First-principles data

| Formula | Symmetry | System | Method | Remark | Result |
|---|---|---|---|---|---|
| M-phase (P21/c) Hf0.5Zr0.5O2 (001) film with 6 layers of metal ions and vacuum on both sides | - | Hf and Zr in alternate planes, 2×1 cell, bare, doped with 2 Lu for Hf and 1 O vacancy per 53 Å² cell, dopants in the middle layers | r2SCAN+rVV10 | not checked against measurements | mean Lu ECoN 6.2; mean distance from Lu to its bonded neighbours 2.196 Å; mean Lu Bader charge 2.11 e; Lu–Lu NN distance 3.46 Å; minimum distance r_min from Lu to the O vacancy site 2.11 Å; avg. bond-vector change (far from dopants) 0.14 Å |
| the reaction Rh(acac)(cod)* + H* → Rh(cod)* + Hacac* on Rh(100) | - | Hacac: acetylacetone (enol), acac: acetylacetonate, cod: 1,5-cyclooctadiene | optB88-vdW//rev-vdW-DF2 | this method puts whole depositions too far uphill | energy of reaction with all species adsorbed separately -0.33 eV |
| SiO2-covered 4H-SiC(11-20) | - | Si atom (bonded to 3 C at 1.84 to 1.87 Å and 1 O at 1.84 Å; 1.9 Å from the defect's centre; 2.3 Å into the 4H-SiC from the interface) at a C vacancy (charge +2; 2.2 Å into the 4H-SiC from the interface) in a stack | PBEsol ΔSCF on HSE06 geometries | atoms' shifts narrowly missed their lab check; one small model of the interface; atoms move off their sites; a final state kept from drawing electrons into an empty level; the frozen core made Si's shifts 12% too large in test molecules | Si 2p BE shift vs. the same atom without the defect 1.67 eV; initial-state contribution to the Si 2p core-level shift relative to the same atom without the defect 1.63 eV; core-hole screening contribution to the Si 2p shift with respect to the same atom in the absence of the defect 0.04 eV |
| ordered Hf0.5Zr0.5O2 | P21 | O-site Br (Br_O), an ordered alloy, on the 2a site with 2 Zr + 1 Hf + 1 O neighbours at a mean 2.21 Å | DD-RSH-CAM | this charge state isn't settled | nearest-neighbor Br-Zr distance (charge state -2) 2.50 Å; Br displacement from the ideal lattice site, charge state -2 0.31 Å; nearest-neighbor Br-Zr distance (charge state -3) 2.50 Å; Br displacement from the ideal lattice site, charge state -3 0.29 Å |
| first intermediate of Si-Si bond rupture in the silicon model cluster Si(SiH3)F2-SiH3 by HF2⁻ in water | - | 2 further explicit waters, etchant at 1 mol/L, associative path; at this point: adduct | B3LYP-D4/C-PCM | - | r(Si–Si_leaving) 2.354 Å |
| clean Pd(111) | - | O atom (bonded to H and C, and to Pd of the surface) of intact adsorbed EtOH, coverage 0.95 per nm² | r2SCAN+rVV10 | - | bonded O–H distance 0.97 Å; bonded O–C distance 1.45 Å; O–Pd bond length to the surface 2.30 Å; perpendicular height above the outermost heavy atom of the adsorbate-free substrate 2.3 Å |
| α-cristobalite SiO2 cut along the (101) plane and hydroxylated to 4.9 Q³ Si–OH groups per nm² | - | etch step (*O)2SiCl2 + HCl(g) + H2O(g) → (*O)SiCl3 + *OH + H2O(g) (HCl breaking the Si-O back bond, with H2O as the proton's relay; once the site has reacted with 1 HCl), 1.63 nm² cell | RPBE//r2SCAN+rVV10 | not checked against measurements | reaction energy ΔE_r (free reactants → free products) 0.99 eV; energy of the separated products relative to the separated reactants for the best site found 0.19 eV; reaction energy from separated reactants to adsorbed products 0.73 eV |
| (0001)-oriented wurtzite-phase ZnO, surface-hydroxylated to 5.6 bridging OH groups/nm² | - | Sn atom (in Br3Sn; bonded to 3 Br, and to 2 O of the surface) of the adsorbed product of the step O-H* + SnBr4 → O-SnBr3* + HBr, coverage 0.92 per nm² | r2SCAN ΔSCF on r2SCAN+rVV10 geometries | its lab check passed, but had no case like this; the slab has an unscreened polarization field; the slab's own field lowers the top's lines by roughly 0.2 eV against the substrate's; its calibration, in a metal, may not carry over; the product may have lower forms; less sure, as electrons probably drifted into a level that the hole pulls down | Sn 3d5/2 core ionization energy (relative to the vacuum level of the surface with no adsorbate, calibrated using one experimental peak) 490.22 eV |